Computed values

compound; space group; system; theory; remark; result
4H hexagonal Ag; -; -1% biaxial strain in the (0001) plane; hybrid DFT (HSE06); without LO-TO splitting; maximum zone-center phonon frequency (no LO-TO splitting) 150 cm-1
Mg₃Pt₂Au; P4/mmm; -; hybrid DFT (HSE06); -; computed electronic band gap 0.00 eV